Calculated properties

CaLa2Ga3 [P4/mmm] | r2SCAN meta-GGA | formation energy: -0.57 eV/atom
AsBiCa$_{2}$Mg [Cmc2$_{1}$] | DFT-LDA | formation energy: -0.95 eV/atom